DFT results

- Ni3P-type Ta$_3$Ge, (001) biaxial strain, ε$_∥$ = +3%, ε$_⊥$ = 0: PET-OMAD-S (machine-learned potential) energy relative to the unstrained cell 39.51 meV/atom, mean in-plane stress, positive in tension 11.65 GPa
- ordered Ba$_{0.5}$Sr$_{0.5}$SeO$_4$ [P$\bar{3}$m1]: HSE06 calculated smallest direct gap 6.019 eV
- TaPt$_4$Ni$_4$ [I4/mmm]: AM05 net magnetic moment 0.10 μB per atom
- W$_2$Ru [P$\bar{3}$m1], same cell size and shape as V$_2$Ru: HSE06 density of states within about 0.2 eV of the Fermi level 0.664 states/eV per atom
- LiHfRhGe [F$\bar{4}$3m]: MACE-MPA-0 (machine-learned potential) (remark: without LO-TO splitting) highest zone-center phonon frequency 440 cm⁻¹
- CaAgSb [P$\bar{6}$m2]: vdW-DF3-opt2 density of states within about 0.2 eV of the Fermi level 0.217 states/eV per atom
- C$_{10}$H$_{24}$P$_2$O$_4$ [C2/m], ε_[001] = +1%, uniaxial: rVV10 lattice constant a 12.27 Å, lattice constant b 8.590 Å, lattice constant c 8.081 Å, density 1.203 g/cm³, mean distance to the nearest neighbour 1.213 Å, shortest distance from O to its first shell of neighbours 1.270 Å
- Sc$_6$C$_3$N$_2$ [R$\bar{3}$m]: MACE-MPA-0 (machine-learned potential) lowest optical phonon at the zone centre (negative if imaginary) 83.67 cm⁻¹
- Ta$_3$Mo$_2$Rh [P4/mmm]: SevenNet-l3i5 (machine-learned potential) elastic constant C44 55.83 GPa, Poisson's ratio (Hill average) 0.413, longitudinal speed of sound in a polycrystal 4.591 km/s, transverse speed of sound in a polycrystal 1.766 km/s, elastic Debye temperature 233.3 K
- NiAl3 [Pmmm], -0.8% biaxial strain in the (001) plane: PBEsol volume 13.8 Å³ per atom
- RuGe [C2/m], same cell size and shape as CoGe: rVV10 density of states within about 0.2 eV of the Fermi level 0.790 states/eV per atom
- AuFeClBr$_3$ [P1]: revM11 net magnetic moment 0.00 μB per atom